First-principles data

| Formula | Symmetry | Case | Method | Remark | Result |
|---|---|---|---|---|---|
| (001) Mo2Nb2Zr surface | Cmcm, orthorhombic | 7.0 Å thick | r2SCAN+rVV10 | - | surface energy 2.60 J/m2 |
| LaAcS4 | Cm, monoclinic | - | DFT-r2SCAN | - | volume 27.3 Å³/atom |
| AlCoHf | P-62m, hexagonal | - | r2SCAN+rVV10 | - | formation energy -0.50 eV/atom |
| NaK4At5 | R-3m, rhombohedral | - | DFT-r2SCAN | - | lattice constant a 5.045 Å; lattice constant c 62.32 Å |
| MgMn2Cl6 | C2/m | neutral Cl vacancy (next to 2 Mg and 1 Mn), 36-atom cell, from the pure elements | rVV10 | not the ground state | formation energy 3.94 eV |
| In2Au3Pd3Ni | Cm, monoclinic | - | DFT-r2SCAN | - | density 13.52 g/cm³; mean distance to the nearest neighbour 2.752 Å; lattice constant a 8.565 Å; lattice constant b 4.142 Å; lattice constant c 8.509 Å; β of the conventional cell 102.8 ° |
| (10-10) CoRh5 surface | P-3m1, trigonal | 9.2 Å thick | DFT-PBEsol | - | density of states within about 0.2 eV of the Fermi level 1.542 states/eV per atom; spin polarisation near the Fermi level -7.88 %; largest spin moment on one atom 1.789 μB |
| GeGa2O4 | Ama2, orthorhombic | F_O defect (site 1 of 3), 1 of 24 replaced | DFT-HSE06 | - | theoretical widest gap near the Fermi level 4.125 eV; theoretical gap between filled and empty levels 0.000 eV |